Calculated properties

hexagonal Hf4N2AsTe in No. 187
functional: BEEF-vdW
volume: 16 Å³ per atom

Mg3Zn3S5Se in P3m1
functional: DFT-PBEsol
bulk modulus: 64 GPa

orthorhombic Sr-Ag-Ga-Sn compound SrAg2GaSn in No. 44
functional: PET-MAD-S 1.6 (machine-learned potential)
shear modulus (Hill average): 25.28 GPa
Young's modulus (Hill average): 65.86 GPa
Poisson's ratio (Hill average): 0.303
longitudinal speed of sound in a polycrystal: 3.580 km/s
transverse speed of sound in a polycrystal: 1.904 km/s
elastic Debye temperature: 221.4 K

orthorhombic AlBP2 in No. 31, under uniaxial strain of +1.5% in the [100] direction
functional: DFT-PBEsol
volume: 16 Å³ per atom